DFT results

crystal & space group & method & result \\
\hline
La₃NiSi₃ & Imm2, no. 44 & r²SCAN & d ln M/d ln V 2.73; bulk modulus −V(∂P/∂V) 70.5 GPa \\
YGe & I4₁/amd, no. 141 & r²SCAN & ρ × λ (worst axis) 31.9 ×10⁻¹⁶ Ω m²; transport spin polarization 13 % \\
Sc2CoSi2 & Pbam & r²SCAN & electric field gradient (EFG) V_zz at scandium nuclei -0.79 ×10²¹ V/m²; EFG asymmetry parameter η at the Sc site 0.68; modulus of the scandium nuclear quadrupole coupling e²Qq/h 4.22 MHz; highest-frequency Sc NQR line 0.859 MHz; electric field gradient (EFG) V_zz at cobalt nuclei 2.94 ×10²¹ V/m²; EFG asymmetry parameter η at the Co site 0.41 \\
BaSr₂(BO₃)₂ & C2/m, no. 12 & r²SCAN & ⟨q_Bader⟩(Ba) 1.61 e; ⟨q_Bader⟩(Sr) 1.64 e; ⟨q_Bader⟩(B) 2.39 e; ⟨q_Bader⟩(O) -1.61 e \\